DFT (r2SCAN) gives cubic ordered PbZr0.5Ti0.5O3 (Fm-3m, No. 225) (external pressure of 2.5 GPa) an enthalpy relative to the P4/mmm structure of -22.80 meV/atom.